crystal	space group	case	method	density of states within about 0.4 eV of the Fermi energy [states/eV per atom]
RuCuAl2	Amm2, #38	-3% equibiaxial strain in (001), other strain components zero	DFT (PBE)	0.326